Computed values

| formula | symmetry | system | functional | remark | result | measured |
|---|---|---|---|---|---|---|
| AuIn2 | Fm-3m | (111) surface, 3.8 Å film | DFT (PBE) | doubtful | density of states within about 0.2 eV of the Fermi level 0.423 states/eV per atom | - |
| wurtzite MgTe(10-10) | - | 7.9 Å film | HSE06@PBE | - | ionization energy 6.36 eV | - |
| 3R-CuYO2(11-20) | - | 3.5 Å film | DFT (PBEsol) | - | mean distance to the nearest neighbour 1.869 Å; distance between the film's outermost nuclei 1.870 Å; shortest distance between two atoms 1.789 Å | - |
| Sc3In2N5 | Immm | (010) surface, 6.9 Å film | DFT (PBE) | - | electron affinity 2.79 eV | - |
| α-cristobalite SiO2 | P41212 | (001) surface, 7.0 Å film | HSE06 hybrid DFT | - | theoretical band gap 5.23 eV | bulk SiO2 (amorphous, fused silica): band gap 9.0 eV (298 K) |
| CaBe2As2 | P-3m1 | neutral missing As atom, 45-atom cell | HSE06 hybrid DFT | - | theoretical widest gap near the Fermi level 1.133 eV; theoretical gap between filled and empty levels 0.063 eV; largest spin moment on one atom 0.073 μB | - |
| ordered Sn0.75Si0.25S2 | C2/m | free-standing 2D crystal, 2 layers | r²SCAN+rVV10 | - | ionization energy 6.86 eV | - |
| La2NiZnO6 | R-3 | neutral La-on-Ni antisite, 40-atom cell, from the pure elements | DFT (PBEsol) | doubtful | defect formation energy -1.02 eV | - |
| MgGeSi2O6 | R3 | free-standing 2D crystal, 2 layers | DFT-LDA | - | hole mass (harmonic mean over directions) 6.121 m_e | - |
| Na3Ag2Cl5 | C2/m | Mg substituting for Na (site 1 of 2), 1 in 9 | DFT (PBE) | doubtful | substitution energy 1.37 eV | - |
| polar orthorhombic ZrO2(100) | - | 10.5 Å film | TPSS | doubtful: it includes the strain energy of another functional's geometry | surface energy 1.29 J/m2 | ZrO2 (monoclinic, P21/c): mean surface energy 3.4 J/m² (surface enthalpy, anhydrous surface, averaged over facets, calorimetry on nanoparticles) |
| Y2ScAlN4 | I4/mmm | - | GW (G₀W₀@PBEsol) | - | theoretical band gap 1.19 eV | - |